monoclinic HfO2(001) between Ti3AlC(001) electrodes, Al atom (bonded to 1 O at 1.92 Å, 1 C at 2.05 Å and 4 Ti at 2.76 to 3.00 Å; bonded to the added C; in the electrode's outer plane) at interstitial C (0.5 Å outside the electrode's outer plane) in a stack by LAK ΔSCF on r²SCAN geometries (remark: atoms' shifts narrowly missed their lab check; one small model of the interface; the stack's own moments are left out) → Al 2p XPS peak position in binding energy (EF = 0, calibrated to one measured peak) 73.08 eV
TaN(001)/a-Al2O3/TaN(001) MIM structure, Al atom (bonded to 5 O at 1.76 to 2.12 Å; 5.0 Å into the amorphous Al2O3 from the electrode's outer plane) in a stack by r²SCAN ΔSCF (remark: atoms' shifts narrowly missed their lab check; one small model of the interface; the stack has a lower, rebuilt form; the oxide's binding energies are probably too high) → Al 2p XPS peak position in binding energy (EF = 0, calibrated to one measured peak) 76.47 eV
(001) silicon with HfO2 over an interlayer of SiO2, added Al atom (bonded to 1 O at 1.70 Å and 2 Si at 2.38 Å; 0.7 Å into the Si from the Si/SiO2 interface at the channel's upper face) at a Si dangling bond (backed by two Si and one O) with Al in place of the Si (charge 0; 0.7 Å into the Si from the Si/SiO2 interface at the channel's upper face) in a stack by HSE06 ΔSCF (remark: atoms' shifts narrowly missed their lab check; one small model of the interface) → Al 2p peak position in binding energy (zero at the Si VBM, one-point experimental calibration) 73.23 eV
TiN(001)/a-Al2O3/TiN(001) MIM structure, Al atom (bonded to 3 O at 1.84 to 1.87 Å; 1.6 Å from the defect's centre; 3.6 Å into the amorphous Al2O3 from the electrode's outer plane) at an O vacancy (2.2 Å into the amorphous Al2O3 from the electrode's outer plane) in a stack by PBEsol ΔSCF on r²SCAN geometries (remark: atoms' shifts narrowly missed their lab check; one small model of the interface; the stack has a lower, rebuilt form; the oxide's binding energies are probably too high) → Al 2p XPS peak position in binding energy (EF = 0, calibrated to one measured peak) 75.27 eV
TiN(001)/ZrO2(010)/TiN(001) heterostructure with ZrO2 in the monoclinic phase, added Al atom (bonded to 5 O at 1.82 to 2.10 Å and 1 N at 2.32 Å; 2.4 Å into the monoclinic ZrO2(010) from the electrode's outer plane) at Al on Zr's site (2.4 Å into the monoclinic ZrO2(010) from the electrode's outer plane) in a stack by LAK ΔSCF on r²SCAN geometries (remark: atoms' shifts narrowly missed their lab check; one small model of the interface; the stack has a lower, rebuilt form; includes a wider rearrangement of the stack; the stack's own moments are left out; the oxide's binding energies are probably too high) → Al 2p XPS peak position in binding energy (EF = 0, calibrated to one measured peak) 75.11 eV